First-principles data

r2SCAN+rVV10 gives the etch step (*Si)SiH2F + HF(g) + H2O(g) → *SiH + H2O(g) + SiH2F2(g) (HF breaking the last Si-Si back bond, with H2O as the proton's relay) on H-terminated Si(111) (one H per surface Si atom) (1.15 nm² slab model) a shift in the out-of-plane dipole per cell relative to the pre-step surface (positive toward vacuum, after reaction and loss of any volatile product) of 0.07 e Å.
DFT (r2SCAN) gives an In atom (bonded to 6 O at 2.09 to 2.63 Å) in amorphous InGaZnO4 of low density (5.24 g/cm³) (defect-free, quenched sample 4) (remark: such values missed their lab check, which had only other elements; a learned potential made the glass) a C_Q(¹¹⁵In) of -118 MHz and a quadrupolar asymmetry parameter η_Q of 0.67.
PBEsol on HSE06 geometries predicts that an O vacancy (charge +2; 2.5 Å into the amorphous InGa3Zn2O8 from the interface; nearest its centre are O at 2.0 Å, O at 2.1 Å and Ga at 2.2 Å) in a stack of a-HfO2 on a-InGa3Zn2O8 (remark: atoms' shifts narrowly missed their lab check; one small model of the interface; includes a wider rearrangement of the stack) has a defect-induced Ga 2p core-level binding-energy shift without final-state effects, for an individual atom 2.6 Å from the defect centre of 0.65 eV, an initial-state O 1s core-level shift (CLS) in binding energy due to the defect for a single atom at 2.8 Å from its centre (lower in value of 2 inequivalent sites there) of 0.79 eV, a defect-induced initial-state O 1s binding-energy shift for one atom 2.8 Å from the defect center (higher-valued of 2 site types at that distance) of 1.04 eV, a defect-induced Zn 2p core-level binding-energy shift without final-state effects, for an individual atom 3.0 Å from the defect centre of 0.11 eV, a defect-induced O 1s core-level binding-energy shift without final-state effects, for an individual atom 3.0 Å from the defect centre of 0.48 eV and a defect-induced O 1s core-level binding-energy shift without final-state effects, for an individual atom 3.1 Å from the defect centre of 0.51 eV.
rev-vdW-DF2 predicts that the band of the antisymmetric C-H stretch of CH3 bonded to Si (4 modes per cell) at the reacting site after the step N-H* + SiMe2(NMe2)2 → N-SiMe2(NMe2)* + HNMe2 on (0001)-oriented β-Si3N4 with 6.0 NH2 and 6.0 NH surface species per nm² (A_cell = 1.5 nm²) (remark: the product may have lower forms) has an average bond length for the stretching mode of 1.103 angstrom.
DFT (r2SCAN) gives Al,Y-codoped polar orthorhombic (Pca2_1) ZrO2 with Al on 3.12% and Y on 3.12% of the cation sites and compensating vacancies on 1.56% of the O sites (σ = 0, Zr30AlYO63 SQS (one configuration), monodomain, direction 1 = longest axis, direction 3 = +P defined from the fluorite structure) (remark: not checked against measurements) a stress-form piezoelectric constant (e33) of -1.46 C m⁻², a stress-form piezoelectric constant (e31) of -1.91 C m⁻², a stress-form piezoelectric constant (e32) of -1.74 C m⁻², a stress-form piezoelectric constant (e15) of -0.26 C m⁻² and a stress-form piezoelectric constant (e24) of 0.80 C m⁻².
transition-state theory on ωB97M(2)//PBE0-D3(BJ) predicts that the gas-phase reaction WF4 + H2 → WHF3 + HF (remark: not checked against measurements; the products need a change of spin; oxidative addition wasn't searched) has a base-10 logarithm of the per-molecule reaction rate in s⁻¹ at 200 °C and p(co-reactant) = 100 Pa of -11.0, a base-10 logarithm of the per-molecule reaction rate in s⁻¹ at 300 °C and p(co-reactant) = 100 Pa of -8.4 and a base-10 logarithm of the per-molecule reaction rate in s⁻¹ at 400 °C and p(co-reactant) = 100 Pa of -6.5.
RPBE on rescaled PBEsol geometries gives a freestanding 4.98-nm-thick (111)-oriented thin film of Pt (platinum) (Fm-3m, no. 225) (22 monolayers) (remark: this method missed its lab check on elements' work functions) a workfunction ϕ of 5.56 eV.
r2SCAN-D4//ωB97X-D3(BJ) gives the reactant complex of the gas-phase reaction MoOF4 + SiH3OH → Mo(OSiH3)(OH)F4 (singlet; second reactant: a molecular model of a lone silanol, in its smallest model; surface modeled: silica) (remark: not checked against measurements) a H_rel (298 K, separated reactants as zero) of -62.0 kJ mol⁻¹.
r2SCAN+rVV10 predicts that the reaction [C5H7O2]* + Ru(tmm)(CO)3 → [C5H7O2]Ru(tmm)(CO)2* + CO (Ru(tmm)(CO)3 = tricarbonyl(trimethylenemethane)ruthenium) at a full inhibitor layer of acetylacetone (enol) (bound by Hacac + OH* → C5H7O2* + H2O; 3.6 per nm²) on amorphous Al2O3 with 7.2 OH/nm² (slab cell with a surface area of 1.11 nm²) (remark: not checked against measurements; an unconfirmed saddle; one patch of a glass that a learned potential made; the slab has a lower form) has a ΔE_TS (vs. separated reactants) of 1.29 eV and a ΔE‡ (from the adsorbed state) of 1.86 eV.
PBEsol + Landauer transport predicts that Mn at the Σ7 (111) twist grain boundary in fcc Cu (substituting for Cu, 2.58 solute atoms per nm²) (remark: the same calculation in r2SCAN missed its lab check on pure metals' clean boundaries; the solute changed the boundary's structure; the functionals differ widely on the added resistance; what a magnetic solute adds depends strongly on the functional; may not be converged) has a spin-up resistance-area product of 0.266 fΩ m² and a spin-down resistance-area product of 0.575 fΩ m².
r2SCAN-D4//ωB97X-D3(BJ) gives gaseous FeOCl (name: chlorooxoiron) (remark: not checked against measurements; a ground state's spin is unsure) a vertical ionisation energy (VIE) of 10.70 eV, a vertical electron affinity of 2.41 eV and an EA_ad of 2.45 eV.
transition-state theory on rev-vdW-DF2//r2SCAN+rVV10 predicts that the reaction O-H* + HfCp2Cl2 → O-Hf(C5H5)2Cl* + HCl (HfCp2Cl2 = dichlorobis(cyclopentadienyl)hafnium) on OH-terminated a-WO3 (4.1 OH/nm²) as a model for tungsten native oxide (1.46 nm² slab cell, gas phase at 10 Pa) (remark: this method missed its lab check on sticking probabilities; a lower path may exist; a structure isn't fully relaxed; one patch of a glass that a learned potential made) has a log10 of the net turnover frequency in s⁻¹ at 150 °C, neglecting competing reactions of 1.2, a log10 of the net turnover frequency in s⁻¹ at 250 °C, neglecting competing reactions of 0.5, a log10 of the net turnover frequency in s⁻¹ at 350 °C, neglecting competing reactions of 0.1 and a log10 of the net turnover frequency in s⁻¹ at 450 °C, neglecting competing reactions of -0.2.
DFT (r2SCAN) predicts that Ti replacing Sc at the Σ11(113)[1-10] symmetric tilt GB of L1_2-Al3Sc (substitutional at a Sc site 1.5 Å from the GB plane, one solute per 1.11 nm²) (remark: not checked against measurements) has a ΔE_seg from a substitutional site in bulk Al3Sc (negative = attractive) of -0.18 eV.
PBE0-D3(BJ)/SMD//B3LYP-D4 with no outer waters gives the aqueous conversion of [Fe(C6H4O2)2(H2O)2]⁻ (distorted octahedral, sextet, ligand bound by 4 phenolic O) to [Fe(C6H4O2)2(H2O)]⁻ (trigonal bipyramidal, sextet, ligand bound by 4 phenolic O) (balanced by liquid water; ligand, in any protonation state: catecholate) (remark: not checked against measurements) a standard-state Gibbs free energy change (25 °C) of 2.7 kJ mol⁻¹.
detailed balance with unit sticking on rev-vdW-DF2 gives C6H6* on Ru(10-11) (remark: this method missed its lab check on binding energies) a log10 k_des (s⁻¹) at 200 °C of -11.5, a log10 k_des (s⁻¹) at 300 °C of -6.5 and a log10 k_des (s⁻¹) at 400 °C of -3.0.
ωB97M-V//ωB97X-D3(BJ) gives gaseous BFCl (name: chlorofluoroboron) a B 2s character of the excess-electron orbital in the relaxed anion of 47 %, a B 2p character of the excess-electron orbital in the relaxed anion of 24 %, a Cl 3p character of the excess-electron orbital in the relaxed anion of 17 %, a F 2p character of the excess-electron orbital in the relaxed anion of 5 %, a fraction of the relaxed anion's excess-electron orbital outside the occupied free-atom shells of 8 % and a r.m.s. radius of the attached electron's orbital in the geometry-optimised anion of 1.7 angstrom.
RPBE predicts that a 4-atom Bi cluster on bare cubic TaN(100), distorted (lowest form found, unreacted with the surface) (remark: the same calculation in r2SCAN+rVV10 missed its lab check; a soft, vacancy-free slab, unlike the real crystal) has a binding energy per atom relative to isolated adatoms (positive = bound) of 0.47 eV, an energy to remove one atom from the cluster as an isolated adatom of 0.56 eV, an E_b = (E_slab + n E_atom − E_cluster/slab)/n of 2.54 eV and an energy to split into supported clusters of 2 and 2 atoms of 0.60 eV.
r2SCAN+rVV10 on rev-vdW-DF2 geometries gives an ordered monolayer of the amine C10H6F17N (R-NH2 → RNH2*, R = 1H,1H,2H,2H-perfluorodecyl) on bare anatase TiO2(101) (2.58 molecules per nm², 1 per cell) (remark: this kind of calculation missed its lab check; such changes were mostly too negative) a work function change upon coating (vacuum level shift, no band bending) of -1.26 eV.
HSE06 on r2SCAN geometries predicts that an In atom (neighbours O at 2.15, 2.18, 2.24, 2.24, 2.24 and 2.27 Å; nearest metal Ga at 3.16 Å; 5.03 Å from the defect) at an O vacancy holding one H (charge 0; as H on metal; the missing O was bonded to 1 In, 2 Ga and 1 Zn; nearest metals In at 1.8 Å, Ga at 2.0 Å, Zn at 2.2 Å, Ga at 2.5 Å and Ga at 3.5 Å) in amorphous InGaZnO_x (In/Ga/Zn molar ratio 3/2/1) (remark: not checked against measurements; a learned potential made the glass; it may ionize in a larger cell; this method's Ga and In couplings were 30 to 70% too small in two measured radicals; the isotropic part lacks core polarization; this form is never the stable one in HSE06) has a ¹¹⁵In isotropic hyperfine coupling constant of 69.7 MHz, a principal ¹¹⁵In hyperfine coupling constant of least magnitude of 67.5 MHz, a principal ¹¹⁵In hyperfine coupling constant of intermediate magnitude of 67.8 MHz and a ¹¹⁵In hyperfine interaction along the principal axis of strongest coupling of 73.8 MHz.
r2SCAN+rVV10//rev-vdW-DF2 predicts that MoCpN(CO)2 adsorbed on Mo(110) (remark: the same calculation in rev-vdW-DF2 missed its lab check) has a reaction energy of formation from solid molybdenum and the gases CH4, H2O, NH3 and H2 of 4.50 eV.
ωB97M-V/SMD//B3LYP-D4 with no outer waters predicts that aqueous [VO2Cl(H2O)3] (distorted octahedral, singlet) has a partial charge on V from IAO population analysis of 1.31 e, a net charge on the Cl ligand from IAO population analysis of -0.55 e, a mean IAO charge of the aqua ligands of 0.13 e, a mean q_IAO per oxo ligand of -0.58 e and a maximum hydrogen IAO charge of 0.443 e.
r2SCAN+rVV10 predicts that the reaction Si-OH + NH3 → Si-NH2 + H2O of one molecule with one Si-OH bond in amorphous SiO2 with one OH group to six Si (modelled as Si36O75H6) (at one 1.62 Å bond picked for a low product, with the attacked Si bonded to 4 O, and the leaving O to 1 H and 1 Si at an angle of 114° to the bond) (remark: the glass is a bond-switching model; the highest of 2 saddles) has a transition-state ΔZPE with respect to the free molecule and the bare glass of 0.03 eV.
PBE0-D3(BJ)/SMD//B3LYP-D4 with no outer waters and a literature proton hydration energy predicts that the ionization equilibrium [Pb(OH)(H2O)4]⁺ ⇌ H⁺ + [Pb(OH)2(H2O)2] + H2O in aqueous media (remark: the same calculation in ωB97M-V/SMD missed its lab check; the method's mean absolute error on like measurements is 4.1 log units) has an acidity constant pK_a at 25 °C of 9.7.
RPBE//r2SCAN+rVV10 predicts that the reaction H(g) → H(surface) on rearranged form of bare β-Ga2O3(010), after adsorbing 10.2 H per nm² (1.37 nm² cell) (remark: not checked against measurements; a rebuilt layer, which a real surface needn't reach) has an average reaction energy from zero to this coverage of -2.58 eV.